DFT results

Task: estimate the DFT (PBE) result for nickeline (NiAs) [P63/mmc].
Answer: crystallographic density D_x 7.64 g/cm^3, cohesion energy 4.14 eV/atom and N(E_F) 0.58 per eV per atom
As measured, it has a density of 7.8 g/cm³ (nickeline, printed as specific gravity).

Task: estimate the DFT (PBE) result for orthorhombic CdPt2Ba2 [Immm].
Answer: crystallographic density D_x 9.24 g/cm^3, cohesion energy 3.77 eV/atom and N(E_F) 0.68 per eV per atom

Q: What does rev-vdW-DF2 give for Pb3TiO6 [I4mm]?
A: The crystallographic density D_x is 8.33 g/cm^3 and the energy above the lowest-energy combination of other phases is 48 meV atom⁻¹.

Task: estimate the DFT (r2SCAN) result for D022 Ni3Mo [I4/mmm].
Answer: crystallographic density D_x 9.77 g/cm^3, energy above the lowest-energy combination of other phases 28 meV atom⁻¹, cohesion energy 4.92 eV/atom and N(E_F) 0.75 per eV per atom

Q: What does r²SCAN+D4 give for monoclinic titanium(III) oxyfluoride [P21/c] (spin polarization neglected)?
A: The crystallographic density D_x is 4.12 g/cm^3.
When TiOF (rutile, P42/mnm) is measured, the density is 4.22 g/cm³ (X-ray density, X-ray cell).

Task: estimate the r²SCAN+rVV10 result for berndtite (tin disulfide) [P-3m1].
Answer: crystallographic density D_x 4.39 g/cm^3, energy above the lowest-energy combination of other phases -86 meV atom⁻¹ and cohesion energy 3.73 eV/atom
Measurements on it find a density of 4.5 g/cm³ (288 to 298 K) and a cohesive energy of 3.49 eV per atom (heats of formation).

Q: What does DFT (r2SCAN) give for cubic PbCdLi2 [F-43m]?
A: The crystallographic density D_x is 6.69 g/cm^3, the energy above the lowest-energy combination of other phases is 11 meV atom⁻¹, the cohesion energy is 2.06 eV/atom and the N(E_F) is 0.11 per eV per atom.

Task: estimate the DFT (r2SCAN) result for CeGd2O4Cl [I-4m2].
Answer: crystallographic density D_x 6.10 g/cm^3, cohesion energy 6.58 eV/atom and N(E_F) 0.245 per eV per atom

Task: estimate the DFT (r2SCAN) result for rhombohedral NbTaNa2O6 [R3].
Answer: crystallographic density D_x 5.82 g/cm^3, energy above the lowest-energy combination of other phases 4 meV atom⁻¹ and cohesion energy 6.16 eV/atom

Q: What does DFT (r2SCAN) give for AcCuSi3 [I4mm]?
A: The crystallographic density D_x is 6.61 g/cm^3, the cohesion energy is 4.65 eV/atom and the N(E_F) is 0.372 per eV per atom.

Q: What does r²SCAN+rVV10 give for tetragonal ThNTe [I4/mmm] (spin polarization neglected)?
A: The crystallographic density D_x is 8.34 g/cm^3 and the cohesion energy is 6.29 eV/atom.

Task: estimate the DFT (r2SCAN) result for CaPd3H [Pm-3m].
Answer: crystallographic density D_x 8.51 g/cm^3, cohesion energy 3.86 eV/atom and N(E_F) 0.264 per eV per atom

Q: What does r²SCAN+rVV10 give for BaSc3Sb [I4/mmm]?
A: The crystallographic density D_x is 4.40 g/cm^3, the energy above the lowest-energy combination of other phases is 71 meV atom⁻¹, the cohesion energy is 4.09 eV/atom and the N(E_F) is 0.80 per eV per atom.

Q: What does r²SCAN+rVV10 give for orthorhombic Pt2PdCs2S4 [Cmcm]?
A: The crystallographic density D_x is 6.30 g/cm^3, the energy above the lowest-energy combination of other phases is -5 meV atom⁻¹ and the cohesion energy is 4.28 eV/atom.

Task: estimate the DFT (r2SCAN) result for monoclinic Mg2AlO6P [C2/m].
Answer: crystallographic density D_x 3.43 g/cm^3, energy above the lowest-energy combination of other phases 93 meV atom⁻¹ and cohesion energy 5.65 eV/atom

Task: estimate the DFT (r2SCAN) result for tetragonal Pt3Sb [I4/mmm].
Answer: crystallographic density D_x 17.46 g/cm^3, energy above the lowest-energy combination of other phases 79 meV atom⁻¹, cohesion energy 5.08 eV/atom and N(E_F) 0.13 per eV per atom